First-principles data

## gaseous Rh(EtCp)⁻, quartet, anion of: (ethylcyclopentadienyl)rhodium
ωB97X-D3(BJ) results
Hirshfeld charge on Rh: -0.35 e
Hirshfeld group charge of the ethyl-substituted Cp ligand: -0.65 e
Hirshfeld N_α − N_β for the Rh atom: 2.58
Hirshfeld spin population on the ethylcyclopentadienyl ligand: 0.42